We ran BEEF-vdW on Hf4AuN2S (P-6m2) and found that its volume is 15 Å³ per atom.